monoclinic hafnium dioxide, C_O-Hᵢ associate, on the O site with 4 Hf neighbours at a mean 2.20 Å, net spin 1 μB at charge -2 and 0 μB at charge -3
functional: DD-r2SCAN
remark: one charge is never the lowest (negative U); the pair isn't bound at some charges; such values missed their lab check
luminescence band width at 0 K for capture of an electron by the defect with charge -2: 0.50 eV

amorphous In-Zn oxide (In:Zn = 1:3), Zn atom (bonded to 4 O; 2.79 Å from the defect) at an O vacancy holding one H (charge -1; as H on metal; the missing O was bonded to 1 In and 3 Zn; nearest metals Zn at 1.9 Å, Zn at 2.0 Å, Zn at 2.1 Å, In at 2.1 Å and Zn at 3.0 Å)
functional: LAK on r2SCAN geometries
remark: such values missed their lab check; a learned potential made the glass; it may ionize in a larger cell; metals trap two of the electrons, and in HSE06 such forms are almost never as stable as charge +1
C_Q (e²qQ/h) of ⁶⁷Zn: 30.7 MHz

amorphous Al₂O₃ surface at a coverage of 7.2 OH per nm², C atom (bonded to 3 H and N) of intact adsorbed MeNH2, coverage 0.90 per nm²
functional: PBEsol ΔSCF on r2SCAN+rVV10 geometries
remark: not checked against measurements; one small patch, and a learned potential made the glass; the surface is metastable, as it has a lower form
core-level C 1s binding-energy shift (relative to C bonded to 3 H and N in gaseous MeNH2): 0.08 eV

β-Si₃N₄(0001) with 6.0 NH₂/nm² and 6.0 NH/nm², band of the antisymmetric Si-N stretch of NH bonded to two Si (mixed with the bend of NH bonded to two Si; one mode per cell) at the reacting site before the step N-H* + MoF6 → N-MoF5* + HF, 1.5 nm² cell
functional: DFT (PBEsol)
remark: not checked against measurements; less sure, as it couples to atoms that were held; rough, from few k-points
in-plane infrared intensity Ix + Iy per cell: 470 km/mol

Mo impurity at the (202̄1) symmetric tilt boundary with [12̄10] tilt axis in hexagonal close-packed Ru, substituting for Ru 2.2 Å from the boundary plane, one solute atom per 0.72 nm²
functional: r2SCAN meta-GGA
remark: this method missed its lab check
segregation energy ΔE_seg from a bulk Ru substitutional site (negative if bound): -0.06 eV

O-terminated TiN(111) (1 ML of O on the sites of the next N layer, with H on one third of the O atoms), reacted H2O2 (split into 2 × OH (on Ti)), coverage 1.08 per nm²
functional: r2SCAN on r2SCAN+rVV10 geometries
remark: an idealized termination; other products may be lower
post-adsorption work function φ: 3.43 eV

aluminum (Al) (Fm3̄m, #225), (221)-oriented surface, unreconstructed, vicinal to (111)
functional: RPBE on rescaled PBEsol geometries
remark: not checked against measurements
vacuum work function: 3.99 eV
experimental value: Al (Fm-3m): work function 4.25 eV (clean surface in vacuum)

gaseous InH3(NCMe)⁺, doublet, in loosely held pieces, cation of: (acetonitrile)trihydridoindium
functional: ωB97X-D3(BJ)
Hirshfeld charge of the indium atom: 0.68 e
unpaired spin population on indium from Hirshfeld analysis: 0.16

hydrogen-terminated germanium (111) with one Ge-H bond per top-layer atom, etch step (*Ge)3GeH + H2O(g) → (*Ge)2GeH(OH) + *GeH (H2O breaking the Ge-Ge back bond), 1.25 nm² cell
functional: HSE06-D3(BJ)//r2SCAN+rVV10
remark: not checked against measurements
energy of adsorption before reaction (negative = favourable): -0.11 eV
energy change on forming the product from the separated reactants: 1.04 eV

amorphous mixed oxide of indium, gallium and zinc in the atomic proportions 4:2:3, Ga atom (bonded to 4 O at 1.82 to 1.90 Å) (the higher in coupling of 2 such), defect-free, quenched sample 5
functional: HSE06 on r2SCAN geometries
remark: such values missed their lab check; a learned potential made the glass
quadrupole interaction constant C_Q of the ⁷¹Ga nucleus: 17.0 MHz

amorphous InGaZnO4 of low density (5.53 g/cm³), Ga atom (bonded to 4 O at 1.80 to 1.91 Å) (the higher in coupling of 2 such), defect-free, quenched sample 5
functional: HSE06 on r2SCAN geometries
remark: such values missed their lab check; a learned potential made the glass
quadrupole interaction constant C_Q of the ⁷¹Ga nucleus: 20.4 MHz

SiMe2(NMe2)2 adsorbed on α-cristobalite SiO2(101) with 4.9 single silanols per nm², coverage 0.61 per nm², intact
functional: HSE06-D3//r2SCAN+rVV10
remark: the same calculation in r2SCAN+rVV10 missed its lab check
adsorption energy, negative when adsorption is favourable: -1.03 eV